DFT results

According to LDA, GeSb2S4 (space group R3m) (remark: doubtful: the gap is so narrow that the bands may be inverted) has a hole mass (harmonic mean over directions) of 0.170 m_e.

At the RPBE level, α-germanium(IV) nitride shows a mean electron mass of 0.26 m_e.